r2SCAN+rVV10 gives YAl2AsSe6 [P1] a mean atomic volume of 27.2 A^3/atom.